DFT results

Calculations on the orthorhombic GaPd₂Gd (101) surface (Pnma) with RPBE yield a ΔE_H (RPBE) of -0.40 eV, a ΔE_S (RPBE) of -1.90 eV and a ΔE_H* − ΔE_S* (RPBE) of 1.51 eV. Calculations on the hexagonal IrRu₅ (0001) surface (P6̄2m) with RPBE yield a ΔE_H (RPBE) of -0.52 eV. Calculations on the tetragonal Ru₂TaGd (001) surface (P4/mmm) with RPBE yield a ΔE_H (RPBE) of -0.68 eV, a ΔE_CO* (RPBE) of -1.453 eV and a difference in adsorption energy (H minus CO) calculated with the RPBE functional of 0.77 eV. Calculations on orthorhombic Tc₃Mo₂Ti₃ (Immm) with RPBE yield a ΔE_H (RPBE) of -0.88 eV.